Computed values

When TiW2NiB3 in C2/m is calculated with r2SCAN+rVV10, the crystallographic density D$_x$ is 11.79 g/cm³, the E$_{coh}$ per atom is 7.13 eV per atom and the N(E$_F$) is 0.373 per eV per atom.
We ran r2SCAN on NaScF4 in I41/a and found that its crystallographic density D$_x$ is 3.38 g/cm³ and its E$_{coh}$ per atom is 5.25 eV per atom.
When ThRuBN in P4/nmm is calculated with r2SCAN, the crystallographic density D$_x$ is 10.82 g/cm³, the decomposition energy (negative if stable) is 49 meV atom⁻¹, the E$_{coh}$ per atom is 6.87 eV per atom and the N(E$_F$) is 0.43 per eV per atom.
When Li$_3$Au in Fm$\bar{3}$m is calculated with r2SCAN+rVV10, the crystallographic density D$_x$ is 5.99 g/cm³, the E$_{coh}$ per atom is 2.52 eV per atom and the N(E$_F$) is 0.302 per eV per atom.
When Al(SCN)Cl$_2$ in Pmc2$_1$ is calculated with r2SCAN+rVV10, the crystallographic density D$_x$ is 2.29 g/cm³, the decomposition energy (negative if stable) is 122 meV atom⁻¹ and the E$_{coh}$ per atom is 4.55 eV per atom.
When ErZn$_2$Ga$_2$ in I4/mmm is calculated with r2SCAN, the crystallographic density D$_x$ is 8.25 g/cm³, the decomposition energy (negative if stable) is -35 meV atom⁻¹ and the N(E$_F$) is 0.19 per eV per atom.
When TlRh$_3$Te$_2$ in P6/mmm is calculated with r2SCAN, the crystallographic density D$_x$ is 10.27 g/cm³, the decomposition energy (negative if stable) is 192 meV atom⁻¹, the E$_{coh}$ per atom is 3.92 eV per atom and the N(E$_F$) is 0.99 per eV per atom.
We ran r2SCAN on MgTi$_2$O$_2$(PO$_4$)$_2$ in P$\bar{1}$ and found that its crystallographic density D$_x$ is 3.32 g/cm³, its decomposition energy (negative if stable) is 59 meV atom⁻¹ and its E$_{coh}$ per atom is 5.95 eV per atom.
When SrZnSi in P63/mmc is calculated with PBEsol, the crystallographic density D$_x$ is 4.34 g/cm³ and the N(E$_F$) is 0.24 per eV per atom. In experiments on it, the density is 4.13 g/cm³ (Ni2In type, direct density measurement).
When ZrTe2 in Fd-3m is calculated with r2SCAN, the crystallographic density D$_x$ is 5.91 g/cm³, the decomposition energy (negative if stable) is 20 meV atom⁻¹, the E$_{coh}$ per atom is 4.46 eV per atom and the N(E$_F$) is 0.05 per eV per atom. As measured, ZrTe2 (P-3m1) has a density of 6.38 g/cm³ and a cohesive energy of 4.58 eV per atom (heats of formation).
We ran r2SCAN+rVV10 on ThSb2O2(BO3)2 in R-3m and found that its crystallographic density D$_x$ is 6.74 g/cm³ and its E$_{coh}$ per atom is 6.04 eV per atom.
We ran r2SCAN+rVV10 on BiTe$_2$ in P4/nmm and found that its crystallographic density D$_x$ is 8.23 g/cm³, its decomposition energy (negative if stable) is 147 meV atom⁻¹, its E$_{coh}$ per atom is 2.59 eV per atom and its N(E$_F$) is 0.55 per eV per atom.
We ran r2SCAN on Zr$_2$CdN in P6$_3$/mmc and found that its crystallographic density D$_x$ is 7.31 g/cm³, its E$_{coh}$ per atom is 5.39 eV per atom and its N(E$_F$) is 0.366 per eV per atom.
We ran r2SCAN on MgRh$_3$B$_4$ in P6$_3$/m and found that its crystallographic density D$_x$ is 7.56 g/cm³, its decomposition energy (negative if stable) is 47 meV atom⁻¹, its E$_{coh}$ per atom is 5.73 eV per atom and its N(E$_F$) is 0.37 per eV per atom.
We ran PBEsol on Ba$_3$Ca$_2$Au$_2$Te$_2$ in R$\bar{3}$m and found that its crystallographic density D$_x$ is 5.71 g/cm³ and its N(E$_F$) is 0.30 per eV per atom.
We ran r2SCAN on Na$_9$Li$_{16}$Lu$_6$Ir$_5$ in P4mm and found that its crystallographic density D$_x$ is 4.49 g/cm³, its decomposition energy (negative if stable) is 28 meV atom⁻¹, its E$_{coh}$ per atom is 2.96 eV per atom and its N(E$_F$) is 0.44 per eV per atom.
We ran r2SCAN on orthorhombic MgSiN$_2$ in Pna2$_1$ and found that its crystallographic density D$_x$ is 3.15 g/cm³, its decomposition energy (negative if stable) is -215 meV atom⁻¹ and its E$_{coh}$ per atom is 5.36 eV per atom. Measurements on MgSiN2 (Pna21) find a density of 3.12 g/cm³ (X-ray density, X-ray powder diffraction).
When CsKS in Pnma is calculated with PBEsol, the crystallographic density D$_x$ is 3.35 g/cm³.
We ran r2SCAN+rVV10 on CeCl2F6 in Cm and found that its crystallographic density D$_x$ is 3.76 g/cm³, its decomposition energy (negative if stable) is 105 meV atom⁻¹ and its E$_{coh}$ per atom is 3.73 eV per atom.
When Rh3Pt4Cu2 in P-3m1 is calculated with PBEsol, the crystallographic density D$_x$ is 16.25 g/cm³ and the N(E$_F$) is 1.37 per eV per atom.
We ran r2SCAN+rVV10 on CsTaB$_6$O$_{12}$ in R$\bar{3}$ and found that its crystallographic density D$_x$ is 3.89 g/cm³, its decomposition energy (negative if stable) is 36 meV atom⁻¹ and its E$_{coh}$ per atom is 6.75 eV per atom.
We ran PBEsol on Sc$_3$Be$_4$B$_4$ in I4/mmm and found that its crystallographic density D$_x$ is 3.18 g/cm³ and its N(E$_F$) is 0.30 per eV per atom.
When Mg$_3$VPt$_4$ in I4/mmm is calculated with r2SCAN, the crystallographic density D$_x$ is 12.17 g/cm³, the decomposition energy (negative if stable) is 110 meV atom⁻¹, the E$_{coh}$ per atom is 4.81 eV per atom and the N(E$_F$) is 0.49 per eV per atom.
When Al3Ge in P63/mmc is calculated with r2SCAN, the crystallographic density D$_x$ is 3.86 g/cm³, the decomposition energy (negative if stable) is 168 meV atom⁻¹, the E$_{coh}$ per atom is 3.50 eV per atom and the N(E$_F$) is 0.39 per eV per atom.